First-principles data

| compound | space group | system | measured | theory | result |
|---|---|---|---|---|---|
| C15 ZrMo2 | Fd-3m | Hf-for-Zr substitution, Hf doping level: 12.5% | - | PBEsol | density of states N(E) averaged over approximately E_F ± 0.4 eV 0.611 states/eV per atom |
| GaAlAsSb | Cm | - | - | LDA | mean atomic volume 25.4 Å3/atom |
| Zr2NbCN2 (010) surface | Imm2 | 6.8 Å thick film | - | r2SCAN | avg. NN distance r_NN 2.199 Å; height difference between the highest and lowest nuclei in the film 4.731 Å; minimum atomic pair distance r_min 2.055 Å |
| Ti2GeSi3 (100) surface | C2 | 8.4 Å thick film | - | PBEsol | density of states N(E) averaged over approximately E_F ± 0.2 eV 0.486 states/eV per atom |
| Bi2Ti4O11 | C2/m | - | Bi2Ti4O11 (monoclinic, C2/c): optical gap = 3.24 eV (powder, UV-Vis diffuse reflectance) | HSEsol | calculated maximum bandgap in the neighbourhood of the Fermi energy 3.447 eV; calculated energy gap between occupied and unoccupied states 3.447 eV |
| zinc blende gallium(III) phosphide | F-43m | - | band gap = 2.25 eV (zincblende, indirect) | GW (G0W0 from PBE) | calculated energy gap 1.99 eV |
| Hf3NbN4 | Pm-3m | Mo-for-Hf substitution, 1 out of 12 | - | PET-MAD-S 1.6 (machine-learned potential) | substitution energy E_sub 2.90 eV |
| RbLaS2 | R-3m | neutral Rb-site vacancy, -2% biaxial (0001) strain, 28-atom supercell, elemental reference states | - | PBE | defect formation energy 3.36 eV |